crystal & space group & system & method & remark & enthalpy difference with respect to the P3121 structure [meV/atom] \\
\hline
BPO4 & I-4 & at 15 GPa & DFT-PBEsol & - & 18.20 \\
stishovite (SiO$_2$) & P4$_2$/mnm, tetragonal & at 9 GPa & rigid-ion Morse (force field) & - & 66.80 \\
Se & Pmc2$_1$, orthorhombic & at 1.5 GPa & DFT (LDA) & doubtful: it includes the strain energy of another functional's geometry & 63.20 \\
AlSbO$_4$ & I$\bar{4}$, tetragonal & at 1.5 GPa & PET-OMat-S (machine-learned potential) & - & 30.52 \\